First-principles data

With PET-OMat-S (machine-learned potential), we obtain for Ba$_2$CaMgN$_8$ (No. 5) a heat of formation of -0.37 eV/atom.
With DFT (LDA), we obtain for the point defect Zn$_{Au}$ in Pt$_2$Au$_2$Cu$_3$ (No. 2) (1-in-8 replacement) a DOS near E$_F$ (about ±0.4 eV) of 0.419 states/eV per atom.
With DFT (LDA), we obtain for a (11$\bar{2}$0)-oriented Ga$_3$Al$_2$P$_4$Sb surface (No. 160) (film 5.9 angstroms in thickness) an EA of 5.10 eV.
Calculations on CaO2 (Pna21) with MACE-MPA-0 (machine-learned potential) yield a cell volume per atom of 12.8 Å3/atom.
With DFT (LDA), we obtain for a (010)-oriented MoPAs surface (No. 36) (film 17.2 angstroms in thickness) a DOS near E$_F$ (about ±0.2 eV) of 0.310 states/eV per atom.
With DFT-PBEsol, we obtain for the neutral point defect V$_{W}$ (next to 1 Ge and 9 Si) in W$_3$GeSi$_5$ (No. 42) (supercell size: 27 atoms, reference: pure elements) a defect formation enthalpy ΔH$_f$ of 3.21 eV.
Calculations on a (11$\bar{2}$0)-oriented Hf$_4$SbAs$_2$P surface (No. 187) (film 9.4 angstroms in thickness) with hybrid DFT (HSE06) (remark: doubtful: it includes the strain energy of another functional's geometry) yield a surface energy γ of 1.53 J m-2.
Calculations on the point defect Zn$_{Ga}$ (4-fold site) in Sr$_2$Pt$_4$Ga$_3$Si (No. 21) (1-in-9 replacement) with r2SCAN+SOC (remark: doubtful: it includes the strain energy of another functional's geometry) yield a ΔE$_{sub}$ of 0.31 eV.
With DFT-PBEsol, we obtain for the (11-20) surface of V2Fe (P-3m1) (8.1 Å film) a surface energy γ of 3.08 J m-2.
Calculations on the point defect Ca$_{Mg}$ in SrMg$_2$H$_6$ (No. 162) (1-in-6 replacement) with CAM-B3LYP yield a computed maximum gap around the Fermi energy of 7.087 eV and a computed electronic gap between occupied and empty levels of 7.087 eV.
With HSE06+D3, we obtain for a sheet of YFBr$_2$ (No. 71) (1 monolayer) a computed bandgap of 5.05 eV.
With PBEsol+U, we obtain for Ba2UCuO6 (I4/m) a maximum local spin moment of 0.612 μ_B.
Calculations on Sb-site Ge (Ge_Sb) (site 4 of 6) in a sheet of Sb2SSeTe (substituted fraction x = 1/18) with optB86b-vdW (remark: doubtful: the cells may differ in a second way, such as a distortion that only some of them made, so their differences needn't come from the stated change) yield a work function Φ of 5.67 eV.
With DFT (r2SCAN), we obtain for Ti$_4$Pt$_2$Si$_3$Ge (No. 38) a transverse elastic wave velocity in the polycrystal of 3.458 km/s and a Debye temperature Θ$_D$ from the average sound velocity of 464.8 K.
With GW (G0W0@r2SCAN), we obtain for Zn$_2$Ti$_3$O$_8$ (No. 12) a computed maximum gap around the Fermi energy of 4.160 eV and a computed electronic gap between occupied and empty levels of 4.160 eV.
Calculations on S substituting for N (next to 1 Al, 1 Ge and 2 Mg) in MgAl2GeN4 (Pm) (1 in 16) with TASK yield a net spin magnetization integrated over the cell of 0.997 μ_B and a maximum local spin moment of 0.251 μ_B.